First-principles data

Crystal  Space group  System  Functional  Remark  Energy relative to the unstrained cell [meV/atom]
MnFe2Ni9  Cmmm  -1.5% biaxial strain in the (001) plane, other dimensions held  PBEsol  doubtful  7.344